First-principles data

With r2SCAN meta-GGA, we obtain for MoPtGa (space group Cmmm) a mean atomic volume of 15.2 A^3/atom.
Calculations on V6K2O13 (space group C2/m, monoclinic) with r2SCAN meta-GGA yield a largest single-site spin moment (m_max) of 1.220 Bohr magnetons.
Calculations on Cd4SnSiO8 (space group P2/m) (at 3 GPa) with optB88-vdW yield a mean atomic volume of 12.1 A^3/atom.
Calculations on TlTi2N (space group R3m, rhombohedral) with revTPSS (remark: doubtful: it includes the strain energy of another functional's geometry) yield a ΔHf of -1.00 eV atom⁻¹.
Calculations on Pd2CuSn (space group Pmmm) with DFT-LDA (remark: doubtful: it includes the strain energy of another functional's geometry) yield a ΔHf of -0.34 eV atom⁻¹.
Calculations on WMoSrS6 (space group C2/c, monoclinic) with r2SCAN meta-GGA yield an E − E(C2 ordering) of 0.018 meV/atom.
With PBEsol+SOC, we obtain for Mn5Ga (space group Cmmm) a density of electronic states g(E) within roughly 0.2 eV on either side of the Fermi level of 1.004 states/eV per atom, a largest single-site spin moment (m_max) of 2.626 Bohr magnetons and a maximum absolute local orbital moment of 0.006 Bohr magnetons.
Calculations on GaMn2AgSe4 (space group I-42m, tetragonal) (on the lattice of AgZn2GaSe4) with mTASK yield a largest single-site spin moment (m_max) of 4.608 Bohr magnetons.
Calculations on Al3GaMg2O8 (space group R3m, rhombohedral) (-2.4% biaxial strain in the (10-10) plane) with HSE06 hybrid DFT yield a calculated bandgap energy of 5.79 eV.
With r2SCAN meta-GGA, we obtain for GaAl (space group R-3m, rhombohedral) (-0.5% biaxial strain in the (0001) plane) a calculated bandgap energy of 0.00 eV.
Calculations on V2CrGaO6 (space group R3) with r2SCAN meta-GGA yield a net spin moment of 0.10 μ_B/atom.
Calculations on Pb2CaTe3 (space group Immm, orthorhombic) (+0.5% uniaxial strain along [010]) with PET-OMat-S (machine-learned potential) yield a mean atomic volume of 34.8 A^3/atom.